substitutional La replacing Hf at the monoclinic HfO₂ (100) twin boundary (q = -1, areal solute density of 1 per 1.10 nm²) was studied in DD-PBE0 (remark: not checked against measurements; no finite-size charge correction), where its solute segregation energy to the energetically preferred site from a substitutional site in bulk HfO₂ (negative if bound) equals -0.12 eV.
a •N≡Ga3 dangling bond with an added F, near the interface of Al₂SiO₅ on GaN(0001) (at a depth of 1.2 Å in GaN, measured from interface 2 between its N face (000-1) and Al₂SiO₅) was studied in HISS (remark: one site in one model; a lower structure may be missing; the passivant doesn't stay bonded at the defect; the defect moves or rebonds away from this site; its depth differs with its charge; the same calculation in HSE06 missed its lab check), where its defect transition level (0/-1) above EV of GaN equals 0.98 eV and its defect transition level (-1/-2) above EV of GaN equals 2.63 eV.